DFT results

Formula, Symmetry, Case, Functional, Result
Ru-Pt-Ag-Al compound RuPtAg2Al4, P4mm, -, PBEsol+DMFT, largest lasting moment of a d shell in the paramagnet 0.047 μB; largest instantaneous moment of a d shell 1.353 μB; mass enhancement of the quasiparticles 1.025
Fe5Co2, C2/m, +1.5% uniaxial strain along [010], PBEsol+DMFT, largest lasting moment of a d shell in the paramagnet 2.001 μB; largest instantaneous moment of a d shell 2.454 μB
AuCuCl6 (gold copper chloride), R-3, -, PBEsol+DMFT, largest lasting moment of a d shell in the paramagnet 0.000 μB; largest instantaneous moment of a d shell 0.255 μB
PdSe (palladium selenide), Fm-3m, -, PBEsol+DMFT, largest lasting moment of a d shell in the paramagnet 0.067 μB; largest instantaneous moment of a d shell 0.896 μB; mass enhancement of the quasiparticles 1.108